{"compound": "AlInGa4Te3S3", "space_group": "Cm, monoclinic", "method": "DFT-LDA", "formation energy [eV per atom]": -0.53}